Simulation summary

With r²SCAN+rVV10, we obtain for AlBN4Y2 (space group Cm) a volume of 13.1 Å³ per atom.
With GGA-PBE, we obtain for a sheet of lead(II) selenide (PbSe) (remark: doubtful) an electron affinity of 4.50 eV.
With GGA-PBEsol, we obtain for O6SnSr2Ti (space group P4/mmm) (ordered P4/mmm structure with 33% unlike-atom pairs) an energy relative to the Fm-3m order of 11.71 meV/atom.
With GGA-PBE, we obtain for As3Ga6NPSb (space group Cm) (+0.5% (010) biaxial strain) a lattice constant a of 17.21 Å, a lattice constant b of 3.943 Å, a lattice constant c of 7.978 Å, a density of 5.105 g/cm³, a mean distance to the nearest neighbour of 2.331 Å and a shortest distance from As to its first shell of neighbours of 2.424 Å.
Calculations on ScIn2GaO6 (space group R3) (+2.4% biaxial strain in the (0001) plane) with GGA-PBE yield a volume of 12.4 Å³ per atom.
With DFT-LDA, we obtain for IrNb3Si4 (space group Pm) a volume of 14.6 Å³ per atom.
With rev-vdW-DF2, we obtain for MoPtS4 (space group P2/m) (at a pressure of 1 GPa) a density of states within about 0.2 eV of the Fermi level of 0.560 states/eV per atom.
Calculations on CGe2NbSi2 (space group P3m1) (in the unit cell of ZrSi2CGe2) with r²SCAN yield a density of states within about 0.2 eV of the Fermi level of 0.373 states/eV per atom.